First-principles data

trigonal HfPd2PtTe8 [P3m1], neutral Te_i defect, relative to the pure elements, supercell of 36 atoms by DFT (LDA) (remark: doubtful: it includes the strain energy of another functional's geometry) → E_form 0.4 eV
rhombohedral Ga2SSe [R3m], 2D sheet, 1-layer by SevenNet-0+D3(BJ) (machine-learned potential) → energy of cleavage 0.3 J m-2
orthorhombic MoTaW6 [Cmmm], Pb_Mo defect, 1 out of 4 by SevenNet-l3i5 (machine-learned potential) → substitution energy 2.9 eV
tetragonal C8NbSi7 [P-4m2], neutral Vac_Si defect (site 3 of 3), relative to the pure elements, supercell of 64 atoms by DFT (r2SCAN) → E_form 4.5 eV
rhombohedral InTe8Zr4 [R-3m], neutral Vac_Zr defect (site 1 of 2), relative to the pure elements, supercell of 26 atoms by DFT (r2SCAN) → E_form 2.9 eV
Ba3Sc4O9 [R-3m] by mBEEF (remark: doubtful: it includes the strain energy of another functional's geometry) → ΔH_f -3.5 eV per atom
TaNb14Ir [Cmmm] by DFT (LDA) → electronic density of states near the Fermi level (within about 0.4 eV) 1.176 states/eV per atom
orthorhombic N3Sc2Y [Cmcm], P_N defect (next to 2 Sc and 3 Y), 1 out of 18 by DFT (r2SCAN) → substitution energy 2.7 eV